Simulation summary

| formula | space group | system | functional | remark | result |
|---|---|---|---|---|---|
| SrRuTeO6 | P312, No. 149 | - | vdW-DF2 | - | largest atomic spin magnetic moment 1.498 Bohr magnetons |
| Mn2As2O7 (manganese(II) pyroarsenate) | C2/m, No. 12 | - | PBEsol+SOC | not the ground state | largest atomic spin magnetic moment 4.462 Bohr magnetons; maximum absolute m_orb over all atomic sites 0.001 Bohr magnetons |
| GdVO4 (gadolinium vanadate) | P2/c, No. 13 | in the unit cell of GdTaO4 | HSE06 | - | largest atomic spin magnetic moment 6.953 Bohr magnetons |
| Y3MoO6 | R-3, No. 148 | - | HISS | - | largest atomic spin magnetic moment 2.052 Bohr magnetons |